Calculated properties

C6H6* on Ir(100) by RPBE//rev-vdW-DF2 (remark: the same calculation in rev-vdW-DF2 missed its lab check on binding energies) => harmonic free energy of adsorption at 10 Pa (200 °C) -0.14 eV, harmonic free energy of adsorption at 10 Pa (300 °C) 0.13 eV, harmonic free energy of adsorption at 10 Pa (400 °C) 0.39 eV
AlH3(N(CH3)3) adsorbed on Al-terminated Ni2Al3(10-11) by r2SCAN+rVV10//rev-vdW-DF2 (remark: the same calculation in rev-vdW-DF2 missed its lab check on binding energies) => harmonic free energy of adsorption at 10 Pa (200 °C) -1.00 eV, harmonic free energy of adsorption at 10 Pa (300 °C) -0.72 eV, harmonic free energy of adsorption at 10 Pa (400 °C) -0.45 eV
Al(N(CH3)2)Cl2* on Al/Ru-terminated RuAl(110) by r2SCAN+rVV10//rev-vdW-DF2 (remark: the same calculation in rev-vdW-DF2 missed its lab check on binding energies; the slab's lower magnetic state isn't used) => harmonic free energy of adsorption at 10 Pa (200 °C) -1.65 eV, harmonic free energy of adsorption at 10 Pa (300 °C) -1.36 eV, harmonic free energy of adsorption at 10 Pa (400 °C) -1.07 eV
NiI2 adspecies on the Al termination of NiAl(100) by optB88-vdW//rev-vdW-DF2 (remark: the same calculation in rev-vdW-DF2 missed its lab check on binding energies) => harmonic free energy of adsorption at 10 Pa (200 °C) -4.10 eV, harmonic free energy of adsorption at 10 Pa (300 °C) -3.83 eV, harmonic free energy of adsorption at 10 Pa (400 °C) -3.56 eV
atomic F adsorbed on Al/Cu-terminated θ-CuAl2(101) by rev-vdW-DF2 (remark: this method missed its lab check on binding energies) => harmonic free energy of adsorption at 10 Pa (200 °C) -4.47 eV, harmonic free energy of adsorption at 10 Pa (300 °C) -4.27 eV, harmonic free energy of adsorption at 10 Pa (400 °C) -4.07 eV